Computed values

chalcopyrite beryllium silicon nitride; r2SCAN (remark: without LO-TO splitting); top zone-centre optical mode: 903 cm^-1